Simulation summary

According to DFT-HSE06, $\mathrm{Rh_{i}}$ in 4H-silicon carbide (4H polytype, charge +2, spin 1/2, about Cs symmetry, nucleus: Si with 4 C at 1.85 to 1.94 Å, 2.65 Å from the atom with the most spin) (remark: the isotropic part lacks core polarization) has a weakest principal silicon-29 hyperfine coupling of -17.2 MHz, a median-magnitude eigenvalue of A(²⁹Si) of -17.5 MHz and a ²⁹Si A-tensor eigenvalue of greatest magnitude of -22.1 MHz.